* Ga-adatom-stabilized clean GaN(0001)-(2×2) surface, reaction C3H8(g) → CH(CH3)2* + H* (dissociative adsorption; CH(CH3)2 goes to the Ga rest atom and H to the Ga adatom) at an adatom and the nearest rest atom (bare Ga and bare Ga), surface supercell of 1.05 nm²: r2SCAN+rVV10 C-Ga distance at the transition state (a bond that the reaction forms) 2.22 Å, H-Ga distance at the transition state (a bond that the reaction forms) 1.93 Å, C-H distance at the transition state (a bond that the reaction breaks) 1.65 Å, lower bound on the transition state's imaginary frequency 1047 cm-1